[r2SCAN] CsPdSe in C2/m: magnetic moment per atom = 0.00 μ_B/atom
[r2SCAN] Ba8O(O2)7 in C2/m: heat of formation = -2.14 eV atom⁻¹
[r2SCAN] CaPbCu6Al8O24 in Pm-3, (210) surface (remark: may be polar): surface energy γ = 1.54 J/m²
[r2SCAN] CsGdI4 in Pbcm: ρ = 4.55 g/cm^3, formation energy with respect to competing phases = 37 meV/atom, atomization energy per atom = 3.29 eV atom⁻¹